Computed values

[r2SCAN] monoclinic Ca2Mg3Au2Ga [Cm, #8], (0 1 0) slab, 6.5 Å film: work function = 3.27 eV
[PBEsol] Zr2Ru3PdSi3 [Amm2], (110) surface, 7.1 Å film: computed band gap = 0.00 eV
[vdW-DF-C09] orthorhombic BaCoO3 [Cmcm, #63], (1 0 0) slab, 11.4 Å film: net moment = 0.38 μB per atom
[BEEF-vdW] tetragonal CrPd12Sn3 [P4/mmm, #123], neutral tin vacancy (site 2 of 2), 32-atom cell: density of states within about 0.4 eV of the Fermi level = 0.790 states/eV per atom, spin polarisation near the Fermi level = 25.47 %, net spin moment of the cell = 6.123 μB, largest spin moment on one atom = 3.186 μB
[HSE06] triclinic In7P5As2 [P1, #1]: computed widest gap near the Fermi level = 1.052 eV, computed gap between filled and empty levels = 1.052 eV
[r2SCAN] monoclinic Lu2GeSiO7 [Cm, #8], gallium at the silicon position, 1 in 4: net spin moment of the cell = 1 μB, largest spin moment on one atom = 0.614 μB
[HSE06] Zr3TiN [R-3m], Se substituting for N, 1 in 7: density of states within about 0.4 eV of the Fermi level = 0.637 states/eV per atom
[PBEsol+D3(BJ)] monoclinic Mg2Zn3Al2 [C2/m, #12]: density of states within about 0.2 eV of the Fermi level = 0.308 states/eV per atom